Calculated properties

## rhombohedral AuCo2CuO4 (R-3m, no. 166), temperature: 300
Boltzmann equation in r2SCAN+U results
average κ_lat (r2SCAN+U, 300 K): 64.7 W m⁻¹ K⁻¹
lowest directional κL at 300 K (r2SCAN+U, phonon BTE): 43.22 W m⁻¹ K⁻¹
ratio of maximum to minimum directional lattice thermal conductivity at 300 K from the Boltzmann transport equation with r2SCAN+U: 1.74
mean phonon Γ/ω at 300 K (r2SCAN+U BTE): 0.67 %
relative contribution of phonon coherences to the lattice thermal conductivity at 300 K (BTE, r2SCAN+U): 0.29 %

## trigonal BaK4P6Zn6 (P312, no. 149)
r2SCAN results
average volume per atom: 25.3 Å³/atom

## α-LiMgP
r2SCAN+rVV10 results
average volume per atom: 17.8 Å³/atom

## trigonal SbTe2Y3 (P-3m1, no. 164)
r2SCAN+rVV10 results
enthalpy of formation: -1.52 eV atom⁻¹

## trigonal InO6Sb2 (P-31m, no. 162)
r2SCAN+rVV10 results
intraband plasma frequency for a-axis polarisation: 3.50 eV
plasma frequency for light polarized along b: 3.50 eV
c-axis plasma frequency: 2.08 eV
highest Drude plasma frequency along any direction: 3.50 eV

## half-Heusler LuPtSb
r2SCAN+rVV10 results
average volume per atom: 23.2 Å³/atom

## trigonal Ge2SbScSe5 (P3m1, no. 156)
r2SCAN+rVV10 results
enthalpy of formation: -0.68 eV atom⁻¹

## Be7C2N2 (P-4m2)
HSE06 results
theoretical smallest direct band-gap energy Eg,dir: 2.77 eV

## rhombohedral NOSc3 (R-3, no. 148), (01-15) surface
r2SCAN results
surface formation energy: 1.47 J/m^2

## Al2(CN2)3 (R-3c), (10-10) surface
r2SCAN results
surface formation energy: 0.66 J/m^2

## Ti2O3 (Fddd)
r2SCAN+U results
G-modulus: 89 GPa
elastic modulus: 224 GPa
experimental value: Ti2O3 (R-3c): shear modulus = 94.5 GPa

## SrPb4Te5 (I4/m)
r2SCAN+rVV10 results
theoretical smallest direct band-gap energy Eg,dir: 1.57 eV

## ScNb4C4H (I4/m), spin-orbit: if heavy
linear response in r2SCAN results
electron-phonon mass enhancement parameter λ: 0.81

## trigonal Al2F24Ge4Hg9 (P-3, no. 147)
r2SCAN+rVV10 results
total magnetic moment per atom: 0.00 μB per atom

## monoclinic As8Cd2Cl12Hg13 (P21/c, no. 14)
HSE06 results
theoretical smallest direct band-gap energy Eg,dir: 2.52 eV

## Cd4TeSeS2 (I-42m)
r2SCAN+rVV10 results
bulk modulus B0: 55 GPa